compound	space group	case	functional	remark	result
Mn₃Pd₄In	I4/mmm, #139	at 2 GPa	BEEF-vdW	not the ground state; doubtful: it relaxed to a cell whose proportions differ from the given one's by over 8%	volume 16.0 Å³/atom
AsS	C2/c, #15	at 6 GPa	DSH	-	computed smallest direct gap 1.860 eV